Crystal  Symmetry  System  Functional  Remark  Highest optical phonon frequency at Γ [cm^-1]
tetragonal intermetallic Ag4Ni5  No. 139  -  EAM (force field)  without LO-TO splitting  265
tetragonal La2Ir4GePb3  No. 115  -  PET-MAD-S 1.6 (machine-learned potential)  without LO-TO splitting  198
orthorhombic intermetallic Zr4FeCu3  No. 47  -  MACE-MPA-0 (machine-learned potential)  without LO-TO splitting  180
monoclinic ordered Hg0.8Zn0.2Se0.2Te0.8  No. 8  -  Stillinger-Weber (force field)  without LO-TO splitting  282
tetragonal intermetallic MnZn4Cd2  No. 139  -  PBEsol  not the ground state; without LO-TO splitting  247
ZrFeC2  P4/nmm  -  r2SCAN  without LO-TO splitting  1014
monoclinic KSbCl4  No. 12  -  SevenNet-0+D3(BJ) (machine-learned potential)  without LO-TO splitting  252
YReFe4  F-43m  -  MACE-MPA-0 (machine-learned potential)  without LO-TO splitting  283
C3S8  P-1  at 3 GPa  rVV10  without LO-TO splitting  1405
trigonal Ga3Al3P4As2  No. 156  -  PBEsol  without LO-TO splitting  457
tetragonal copper gold gallium selenide Cu2AuGaSe4  No. 121  -  PET-MAD-S 1.6 (machine-learned potential)  without LO-TO splitting  240
rhombohedral strontium molybdenum rhodium oxide Sr2MoRhO6  No. 148  -  CHGNet 0.3.0 (machine-learned potential)  without LO-TO splitting  616